Formula & Space group & System & measured & Theory & Remark & Result \\
\hline
Ca$_{2}$BN$_{2}$H & P4/nmm, no. 129 & - & - & DFT (r2SCAN) & - & electronic permittivity by r2SCAN 4.16 \\
Zn$_{24}$Se$_{6}$S$_{17}$ & Pm, no. 6 & - & - & r2SCANh & - & volume 20.3 Å³ per atom \\
beta-Fe$_{2}$Mo$_{3}$O$_{12}$ & - & - & Fe2Mo3O12 (P21/c): formation enthalpy = -2937 kJ/mol & r2SCAN+U & - & formation energy -1.85 eV per atom \\
Ni2ZnSi & P4/mmm & (102) surface, no spin & - & DFT (r2SCAN) & - & work function 4.95 eV \\
Sr12Ca4BiAs3Te10 & Pm & (10-2) surface & - & r2SCAN+rVV10 & - & surface energy 0.56 J/m² \\
Mg$_{3}$WN$_{4}$ & P-43m, no. 215 & - & - & r2SCAN+rVV10 & - & calculated band gap 3.37 eV \\
MnAs & P4/nmm, no. 129 & - & MnAs (P63/mmc): ordered moment = 2.7 μB (powder, for Mn, 293 K, form factor extrapolated to H = 0, neutron diffraction), saturation magnetisation = 0.842 T (298 K) & DFT (r2SCAN) & - & largest atomic moment 3.63 μB; magnetisation 0.00 T; size of the spin polarisation at Fermi level 0.00 %; lead of parallel spins over the best other order -99 meV per magnetic atom \\
Ti$_{2}$Nb$_{2}$W$_{2}$HgBi & Cmcm, no. 63 & - & - & DFT (r2SCAN) & - & magnetic moment 0.00 μB per atom \\
(103)-oriented C11b MoGe$_{2}$ surface & - & - & - & r2SCAN+rVV10 & - & work function 4.55 eV \\
(010)-oriented Ca$_{2}$DyNbO$_{6}$ surface & Pc, no. 7 & against: GaAs & - & HSE06, as a correction to r2SCAN & 4f levels left out & ionisation energy by HSE06 7.14 eV; electron affinity by HSE06 1.74 eV \\
Mg3V2O8 & Cmce & - & - & DFT (PBEsol) & - & bulk modulus 114 GPa \\
SrLaGaTiO6 & R3 & - & - & DFT (r2SCAN) & - & volume 11.8 Å³ per atom \\